Q: What does DFT-PBEsol give for perovskite SrHfO3 with 2 Sc for Hf and 1 O vacancy in 8 formula units (lowest arrangement found, stress-free, space group Pm, pseudocubic axes a ≤ b ≤ c) (remark: not checked against measurements; includes local shifts around the defects)?
A: The mean Hf polar displacement along the a axis is 0.000 angstrom, the site-averaged Hf polar displacement δ<sub>b</sub> is 0.021 angstrom, the polar displacement parallel to c averaged over hafnium sites is 0.017 angstrom and the ionic polarisation using formal charges is 2.3 μC/cm2.

Task: estimate the r2SCAN+rVV10 result for perovskite-phase SrHfO<sub>3</sub> with Hf and O vacancies (1 and 2, respectively, per 8 formula units) (stress-free P1 cell, most stable ordering found, pseudocubic frame with a ≤ b ≤ c) (remark: not checked against measurements; includes local shifts around the defects).
Answer: mean Hf polar displacement along the a axis 0.067 angstrom, site-averaged Hf polar displacement δ<sub>b</sub> 0.045 angstrom, polar displacement parallel to c averaged over hafnium sites 0.015 angstrom and ionic polarisation using formal charges 16.7 μC/cm2

Q: What does DFT (LDA) give for the Ruddlesden–Popper (RP) compound Sr<sub>3</sub>Hf<sub>2</sub>O<sub>7</sub> ((001) film at 0% biaxial strain, space group Cmc21, the ideal Ruddlesden-Popper cell's axes a ≤ b) (remark: not checked against measurements)?
A: The mean Hf polar displacement along the a axis is 0.015 angstrom, the site-averaged Hf polar displacement δ<sub>b</sub> is 0.015 angstrom, the polar displacement parallel to c averaged over hafnium sites is 0.000 angstrom and the ionic polarisation using formal charges is 5.7 μC/cm2.